DFT results

Compound & Space group & Method & Remark & Excess enthalpy over a mechanical mixture of P-1 OsP$_{4}$ and P-1 RuP$_{4}$ [meV per atom] \\
\hline
RuOs2P12 & P-1 & B3LYP & doubtful: it includes the strain energy of another functional's geometry & 1.347 \\